Computed values

compound  symmetry  case  functional  result
Ag5Cu3  Amm2, #38  under uniaxial strain of -1.6% in the [010] direction  EAM (force field)  ΔE vs. the undeformed cell 0.740 meV per atom; longitudinal stress in uniaxial tension (+) or compression (−) -1.019 GPa
HfWO5  Pm, #6  under biaxial strain of +1% in the (001) plane  PET-OMat-S (machine-learned potential)  ΔE vs. the undeformed cell 3.391 meV per atom; average in-plane normal stress (+ tensile, − compressive) 4.044 GPa
Cu2CdSiSe2Te2  Fmm2, #42  biaxially strained by -2.25% in the (100) plane, cell otherwise fixed  DFT-PBEsol  ΔE vs. the undeformed cell 12.75 meV per atom; average in-plane normal stress (+ tensile, − compressive) -3.575 GPa
B20 cobalt monosilicide  P213, #198  under uniaxial strain of -1% in the [111] direction  MACE-MPA-0 (machine-learned potential)  ΔE vs. the undeformed cell 1.197 meV per atom; longitudinal stress in uniaxial tension (+) or compression (−) -3.598 GPa
NiRuF6  P312, #149  under uniaxial strain of -1% in the [1-100] direction  MACE-MPA-0 (machine-learned potential)  ΔE vs. the undeformed cell 0.316 meV per atom; longitudinal stress in uniaxial tension (+) or compression (−) -0.849 GPa
Ga2TeSe  P63mc, #186  under biaxial strain of +1.6% in the (0001) plane  DFT (LDA)  ΔE vs. the undeformed cell 3.724 meV per atom; average in-plane normal stress (+ tensile, − compressive) 1.504 GPa
pyrite-type zinc dioxide  -  under uniaxial strain of -1.5% in the [111] direction  PET-MAD-S 1.6+D3(BJ) (machine-learned potential)  ΔE vs. the undeformed cell 1.197 meV per atom; longitudinal stress in uniaxial tension (+) or compression (−) -2.605 GPa
LiYbAg2Sb2  P-3m1  -3% biaxial strain in the (0001) plane  DFT-PBEsol  ΔE vs. the undeformed cell 14.77 meV per atom; average in-plane normal stress (+ tensile, − compressive) -3.761 GPa